formula & space group & method & Js [T] & Fermi-level spin polarization magnitude [%] & FM stabilisation energy against the most favourable competing order [meV per magnetic atom] \\
\hline
Ir3Fe & I4/mmm & r2SCAN & 0.75 & 1 & 5 \\
Al6Fe6Sc & Immm & r2SCAN & 0.76 & 1 & 5 \\
Sn2Mn3Ge & P6/mmm & r2SCAN & 0.81 & 26 & 7 \\